Calculated properties

Task: estimate the DFT (LDA) result for MgRh5 (space group P-62m) (on the lattice of MgCu5).
Answer: density of states within about 0.2 eV of the Fermi level 0.827 states/eV per atom

Task: estimate the AM05 result for tetragonal AgAl (space group P4mm, No. 99).
Answer: density of states within about 0.2 eV of the Fermi level 0.341 states/eV per atom

Q: What does DFT-PBEsol give for rhombohedral InVO2 (space group R-3m, No. 166) (+4.5% shear strain between [0001] and [1-100])?
A: The density of states within about 0.2 eV of the Fermi level is 0.810 states/eV per atom, the mean Fermi velocity is 2.064 10⁵ m/s, the spin polarisation near the Fermi level is 83.16 %, the largest spin moment on one atom is 1.353 μB, the energy relative to the unstrained cell is 1.945 meV/atom and the shear stress is 1.032 GPa.

Task: estimate the vdW-DF result for tetragonal LaRuCoB2 (space group I-4m2, No. 119).
Answer: density of states within about 0.2 eV of the Fermi level 0.351 states/eV per atom

Task: estimate the OFR2 result for tetragonal CaAuZn2Ge (space group I4mm, No. 107).
Answer: density of states within about 0.2 eV of the Fermi level 0.320 states/eV per atom

Q: What does MS-B86bl give for trigonal Hf3C2N (space group P-3m1, No. 164) (+3.6% shear strain between [0001] and [1-100])?
A: The density of states within about 0.2 eV of the Fermi level is 0.153 states/eV per atom, the energy relative to the unstrained cell is 9.863 meV/atom and the shear stress is 7.371 GPa.

Q: What does DFT (LDA) give for orthorhombic AuCu3 (space group Pmmm, No. 47)?
A: The density of states within about 0.2 eV of the Fermi level is 0.281 states/eV per atom and the mean Fermi velocity is 9.504 10⁵ m/s.

Task: estimate the DFT-r2SCAN result for orthorhombic dicalcium cuprate (Ca2CuO3) (space group Immm, No. 71) (+2% biaxial strain in the (100) plane).
Answer: density of states within about 0.2 eV of the Fermi level 0.119 states/eV per atom, energy relative to the unstrained cell 11.14 meV/atom and mean in-plane stress, positive in tension 6.928 GPa

Q: What does r2SCAN+SOC give for tetragonal Cu5SnSi (space group P4/mmm, No. 123)?
A: The density of states within about 0.2 eV of the Fermi level is 0.268 states/eV per atom.

Task: estimate the r2SCAN-L result for tetragonal ZnFeSb (space group P4/nmm, No. 129).
Answer: density of states within about 0.2 eV of the Fermi level 0.633 states/eV per atom

Task: estimate the TPSS result for trigonal Nb4V2Mo3 (space group P-3m1, No. 164).
Answer: density of states within about 0.2 eV of the Fermi level 1.002 states/eV per atom

Q: What does DFT-PBEsol give for cubic Rh2CuPb (space group Fm-3m, No. 225)?
A: The density of states within about 0.2 eV of the Fermi level is 0.401 states/eV per atom and the mean Fermi velocity is 5.088 10⁵ m/s.